Calculated properties

DFT (PBE) predicts that cubic manganese ditelluride [#227] has a total magnetic moment per atom of 0.99 μB/atom. WC predicts that double perovskite Ba2CdO6Os has a total magnetic moment per atom of 0.20 μB/atom. PBE+U predicts that hexagonal InMnO3 [#194] (-2.4% biaxial strain in the (0001) plane, other dimensions held) (remark: not the ground state) has a total magnetic moment per atom of 0.80 μB/atom. DFT (PBE) predicts that trigonal Co9Cu5 [#156] has a total magnetic moment per atom of 1.03 μB/atom. DFT (PBEsol) predicts that orthorhombic FeRu [#65] has a total magnetic moment per atom of 1.69 μB/atom. optB88-vdW gives LiFeNbO4 [Imma] (remark: doubtful: the run may have ended in a false, metastable or unconverged electronic or spin state) a total magnetic moment per atom of 0.23 μB/atom. PBE+D3(BJ) gives WMo2VS8 [P3m1] a total magnetic moment per atom of 0.06 μB/atom. DFT-LDA gives tetragonal Co2NiRu [#123] a total magnetic moment per atom of 0.82 μB/atom. DFT-LDA gives BaMgVO4 [I4mm] a total magnetic moment per atom of 0.08 μB/atom. WC gives hexagonal AlTe4V [#187] a total magnetic moment per atom of 0.14 μB/atom. r2SCAN meta-GGA gives tetragonal CoCu2 [#139] (+2% biaxial strain in the (110) plane) a total magnetic moment per atom of 0.58 μB/atom. DFT-LDA gives Zn2NiO3 [P-3m1] (-3% biaxial strain in the (0001) plane) a total magnetic moment per atom of 0.00 μB/atom. revTPSS predicts that orthorhombic Fe2NiPt [#47] (on the lattice of Ru2PtNi) has a total magnetic moment per atom of 1.71 μB/atom. PBE+U gives Li3Ni3MnO8 [C2/m] a total magnetic moment per atom of 0.40 μB/atom. DFT (PBE) gives W2CrS6O3 [Cmmm] a total magnetic moment per atom of 0.22 μB/atom. DFT-LDA predicts that Mg4OsN4 [P-43m] (remark: doubtful) has a total magnetic moment per atom of 0.00 μB/atom.